When KAlS2 (I-4m2, No. 119) is calculated with GGA-PBEsol, the bulk modulus is 44 GPa. We ran r²SCAN on LaCN2F (P2_1/m, No. 11) and found that its lattice constant a is 5.399 Å, its lattice constant b is 3.984 Å, its lattice constant c is 6.475 Å, its density is 4.877 g/cm³, its mean distance to the nearest neighbour is 1.702 Å and its β of the conventional cell is 104.6 °. We ran rVV10 on LiAsCO (Cmcm, No. 63) and found that its formation energy is -0.55 eV per atom. We ran r²SCAN on Cd3Hg5S6Se2 (P3m1, No. 156) (remark: without LO-TO splitting) and found that its highest zone-center phonon is 286 cm⁻¹. When Mg2GeO4 (Cmc21) (on the lattice of Mg2SiO4) is calculated with HSE06, the calculated band gap is 6.09 eV. In the lab, Mg2GeO4 (spinel, Fd-3m) shows an optical gap of 5.1 eV (film, spectroscopic ellipsometry). When MgLa2SiO6 (R-3, No. 148) is calculated with MACE-MPA-0 (machine-learned potential), the volume is 11.3 Å³ per atom. We ran PBEsol+DMFT on TaRh (P21/m) and found that its largest lasting moment of a d shell in the paramagnet is 0.048 μB, its largest instantaneous moment of a d shell is 1.257 μB and its mass enhancement of the quasiparticles is 1.037. We ran GGA-PBEsol on K3YNb2O8 (P-3m1, No. 164) and found that its formation energy is -2.65 eV per atom. When Ca3Cd (Pm-3m, No. 221) is calculated with GGA-PBEsol, the volume is 32.6 Å³ per atom. When Ba2AgO4 (I4/mmm, No. 139) is calculated with HSE06, the formation energy is -1.45 eV per atom. We ran OFR2 on RuPb2 (I4/mcm) and found that its density of states within about 0.2 eV of the Fermi level is 0.854 states/eV per atom. When Zr4AlC2As (P-6m2, No. 187) (in the Zr4SnC2As lattice) is calculated with GGA-PBEsol, the density of states within about 0.2 eV of the Fermi level is 0.504 states/eV per atom. When half-Heusler TiCoAs (F-43m, No. 216) is calculated with OFR2, the formation energy is -0.91 eV per atom. When Cs2NaLiSe2 (P-4m2) is calculated with GGA-PBEsol, the hole mass (harmonic mean over directions) is 0.967 m_e, the shear modulus (Hill average) is 10.39 GPa, the Young's modulus (Hill average) is 26.70 GPa, the elastic constant C11 is 36.02 GPa and the elastic constant C12 is 11.39 GPa. When Ti3S3Se2Te (R3, No. 146) (external pressure of 1.5 GPa) is calculated with rVV10, the lowest optical phonon at the zone centre (negative if imaginary) is 98.78 cm⁻¹. When ZnAl2SeS3 (Cm) is calculated with r²SCAN, the density is 3.245 g/cm³, the mean distance to the nearest neighbour is 2.298 Å, the lattice constant a is 7.383 Å, the lattice constant b is 7.468 Å, the lattice constant c is 6.553 Å and the β of the conventional cell is 123.5 °. We ran WC on Na4BaAs2 (R-3m, No. 166) and found that its volume is 26.7 Å³ per atom. We ran GGA-PBEsol on Cs2ThBr5I (I4mm, No. 107) (under uniaxial strain of +0.8% in the [100] direction) and found that its volume is 40.1 Å³ per atom. When In2AlGaP2Sb2 (Pm, No. 6) is calculated with PET-OMat-S (machine-learned potential) (remark: without LO-TO splitting), the highest zone-center phonon is 344 cm⁻¹. We ran PET-MAD-S 1.6 (machine-learned potential) on SrPt4Ag (F-43m, No. 216) and found that its longitudinal speed of sound in a polycrystal is 3.942 km/s, its transverse speed of sound in a polycrystal is 2.089 km/s and its elastic Debye temperature is 262.8 K. We ran GGA-PBEsol on In4As3N (Pm-3m, No. 221) and found that its volume is 20.4 Å³ per atom. We ran GGA-PBEsol on RbScTe2 (P63/mmc) (+1.6% biaxial strain in the (0001) plane, other dimensions held) (remark: without LO-TO splitting) and found that its highest zone-center phonon is 233 cm⁻¹. We ran HSE06 on AcCuF6 (C2/m, No. 12) (external pressure of 5 GPa) and found that its longest distance from Ac to its first shell of neighbours is 2.673 Å and its change in volume is -4.301 %. We ran r²SCAN on LaAlF6 (R-3, No. 148) (remark: without LO-TO splitting) and found that its highest zone-center phonon is 633 cm⁻¹. When NaLiSe (R-3m, No. 166) is calculated with PBEsol+D3, the calculated band gap is 2.71 eV. We ran HSE06+BSE on LiCd2GaS4 (I-42m, No. 121) and found that its refractive index at 589 nm with excitons is 2.521. When TiSiC2 (R3m) (-1% biaxial strain in the (0001) plane) is calculated with rev-vdW-DF2, the energy relative to the unstrained cell is 3.059 meV/atom and the mean in-plane stress, positive in tension is -4.143 GPa. When 4H-SiC is calculated with RS-DDH, the calculated band gap is 3.27 eV. In the lab, it shows a band gap of 3.3 eV (4H, indirect). When YAuZnAl2 (I4mm, No. 107) is calculated with LDA, the volume is 18.2 Å³ per atom. When Ag2AlBTe4 (I-4) is calculated with r²SCAN, the static dielectric constant is 10.5. When CoPt7 (Fm-3m) is calculated with EAM (force field) (remark: without LO-TO splitting), the highest zone-center phonon is 197 cm⁻¹. We ran GGA-PBEsol on Mn4Al3Si (P4/mmm, No. 123) ((001)-plane biaxial strain: +1.5%) and found that its magnetic moment is 0.77 μB per atom.